{"formula": "trigonal Mg7CdZn4O12 (magnesium cadmium zinc oxide)", "sg": "P3m1", "xc": "r2SCANh", "net magnetic moment μ [μB per atom]": 0.00}
{"formula": "monoclinic Ba8PtO2 (barium platinum oxide)", "sg": "C2/m", "xc": "r²SCAN", "remark": "the magnetic order is undecided", "net magnetic moment μ [μB per atom]": 0.05}
{"formula": "hexagonal Dy-Er compound DyEr3", "sg": "P63/mmc", "xc": "r²SCAN", "remark": "4f moments left out", "net magnetic moment μ [μB per atom]": 0.60}
{"formula": "tetragonal In2 S2 Te1", "sg": "I41md", "xc": "r2SCAN+rVV10", "net magnetic moment μ [μB per atom]": 0.00}
{"formula": "orthorhombic Ti4O (titanium oxide)", "sg": "Pmmm", "xc": "r²SCAN", "net magnetic moment μ [μB per atom]": 0.00}
{"formula": "tetragonal CuN3 (copper nitride)", "sg": "I41/amd", "xc": "r2SCAN+rVV10", "net magnetic moment μ [μB per atom]": 0.00}
{"formula": "trigonal NiAl2S4 (nickel aluminum sulfide)", "sg": "P-3m1", "xc": "r2SCAN+U+rVV10", "remark": "the magnetic order is undecided", "net magnetic moment μ [μB per atom]": 0.29}
{"formula": "K2ZnGeO4", "sg": "Pca21", "xc": "HSE", "net magnetic moment μ [μB per atom]": 0.00}
{"formula": "Mn3Pd5Sn2", "sg": "R-3m", "xc": "r²SCAN", "net magnetic moment μ [μB per atom]": 0.86}
{"formula": "tetragonal Mn-Fe-Co compound MnFeCo2", "sg": "P4/mmm", "xc": "OFR2", "net magnetic moment μ [μB per atom]": 2.24}
{"formula": "tetragonal K3AgSn3Se8 (potassium silver tin selenide)", "sg": "P4/nbm", "xc": "r²SCAN", "net magnetic moment μ [μB per atom]": 0.00}
{"formula": "LaSc7Cr8Te8O48", "sg": "P-1", "xc": "HSE", "net magnetic moment μ [μB per atom]": 0.00}
{"formula": "orthorhombic CaZr2N3 (calcium zirconium nitride)", "sg": "Pnma", "xc": "r²SCAN", "net magnetic moment μ [μB per atom]": 0.00}
{"formula": "Ti8FeRh3", "sg": "P4/mmm", "xc": "r²SCAN", "remark": "the magnetic order is undecided", "net magnetic moment μ [μB per atom]": 0.01}
{"formula": "hexagonal TaSe (tantalum selenide)", "sg": "P-6m2", "xc": "r²SCAN", "net magnetic moment μ [μB per atom]": 0.00}
{"formula": "monoclinic In-Pb-Bi compound InPb3Bi", "sg": "P21/m", "xc": "r2SCAN+rVV10", "net magnetic moment μ [μB per atom]": 0.00}
{"formula": "HfTi2N2", "sg": "Immm", "xc": "r²SCAN", "net magnetic moment μ [μB per atom]": 0.00}
{"formula": "orthorhombic Ag1 In1 S1 Te1", "sg": "I212121", "xc": "r2SCAN+rVV10", "net magnetic moment μ [μB per atom]": 0.00}
{"formula": "orthorhombic Co-Pt compound CoPt5", "sg": "Cmmm", "xc": "r²SCAN", "net magnetic moment μ [μB per atom]": 0.60}
{"formula": "monoclinic As2 Br1 Cl3 Cs10 S8", "sg": "Cm", "xc": "HSEsol", "net magnetic moment μ [μB per atom]": 0.00}
{"formula": "monoclinic LiBiBr4 (lithium bismuth bromide)", "sg": "C2/m", "xc": "r²SCAN", "net magnetic moment μ [μB per atom]": 0.00}
{"formula": "tetragonal ThFe2Ge2 (thorium iron germanide)", "sg": "I4/mmm", "xc": "r²SCAN", "net magnetic moment μ [μB per atom]": 0.00}
{"formula": "tetragonal Sr3Al2O6 (strontium aluminum oxide)", "sg": "I-4", "xc": "HSE", "net magnetic moment μ [μB per atom]": 0.00}
{"formula": "tetragonal Pr-Ir-Ga compound PrIr2Ga2", "sg": "P4/nmm", "xc": "r²SCAN", "remark": "4f moments left out", "net magnetic moment μ [μB per atom]": 0.00}
{"formula": "monoclinic As1 Bi3 O28 Y12", "sg": "C2/m", "xc": "r2SCANh", "net magnetic moment μ [μB per atom]": 0.00}
{"formula": "tetragonal ThTiO4 (thorium titanium oxide)", "sg": "I41/amd", "xc": "r2SCAN+rVV10", "net magnetic moment μ [μB per atom]": 0.00}
{"formula": "trigonal Bi4InTe7 (bismuth indium telluride)", "sg": "P-3m1", "xc": "GGA-PBEsol", "net magnetic moment μ [μB per atom]": 0.00}
{"formula": "YCBr", "sg": "C2/m", "xc": "rev-vdW-DF2", "net magnetic moment μ [μB per atom]": 0.00}
{"formula": "monoclinic Hf2 S3 Se3", "sg": "Pm", "xc": "optB88-vdW", "net magnetic moment μ [μB per atom]": 0.00}
{"formula": "orthorhombic Ca-La-Cd compound Ca2LaCd3", "sg": "Cmmm", "xc": "r²SCAN", "net magnetic moment μ [μB per atom]": 0.00}
{"formula": "ZrMoAl6", "sg": "P4/mmm", "xc": "r²SCAN", "net magnetic moment μ [μB per atom]": 0.00}
{"formula": "bromellite (BeO)", "xc": "r2SCAN+rVV10", "net magnetic moment μ [μB per atom]": 0.00}